DFT results

Ca₃Au₉Sn₂ intermetallic (No. 12) was studied in r²SCAN+SOC, where its density of states within about 0.4 eV of the Fermi level equals 0.360 states/eV per atom.
Within r2SCAN, lead cadmium tin telluride (PbCdSn₃Te₅) (No. 8) is found to have a volume of 32.0 Å³/atom.
Within r²SCAN+SOC, the (110) face of TiAgZnIn intermetallic (No. 99) (8.4 Å thick layer) is found to have a density of states within about 0.2 eV of the Fermi level of 0.660 states/eV per atom.
lead cyanamide (PbCN₂) (No. 62) was studied in HSE06, where its computed band gap equals 2.50 eV.
The (100) face of Cd₃Zn₂Se₂Te₃ (No. 44) (6.5 Å thick layer) was studied in r2SCAN, where its electron affinity equals 3.76 eV.
Within PBEsol, the (100) face of cesium uranate (Cs₂UO₄) (No. 139) (6.6 Å thick layer) is found to have a surface energy of 0.51 J/m2.
A neutral v_Ni center (next to 6 Ge, 3 Ni and 4 Pt) in platinum nickel germanide (Pt₃Ni₄Ge₄) (No. 156) (33-site supercell, all Δμ = 0 relative to the elemental phases) was studied in SevenNet-l3i5 (machine-learned potential), where its defect formation energy equals 0.37 eV.
Within AM05, a neutral v_Zn center (14-fold site) in RhAu₂Zn₃ intermetallic (No. 123) (24-site supercell, all Δμ = 0 relative to the elemental phases) (remark: doubtful: it includes the strain energy of another functional's geometry) is found to have a defect formation energy of 1.63 eV.
Within r2SCAN, the (001) face of yttrium silver selenide (YAgSe₂) (No. 19) (20.4 Å thick layer) is found to have an ionization energy of 6.05 eV.
SrMg₂Y intermetallic (No. 123) was studied in LDA (remark: doubtful: it includes the strain energy of another functional's geometry), where its energy of formation equals -0.04 eV/atom.
Within SCAN+rVV10, the (001) face of Ca₂Ag₃In₂ intermetallic (No. 12) (19.6 Å thick layer) is found to have a density of states within about 0.2 eV of the Fermi level of 0.512 states/eV per atom.
Within PBEsol, the (110) surface of VMnCoSi (F-43m) (7.9 Å film) is found to have a surface energy of 2.55 J/m2.